Calculated properties

## PbSn3Cs4Cl12 [Im-3m]
PBE+D3(BJ) results
remark: doubtful: it includes the strain energy of another functional's geometry
alloy formation enthalpy from the Pm-3m parent compounds CsPbCl3 and CsSnCl3: 0.851 meV atom⁻¹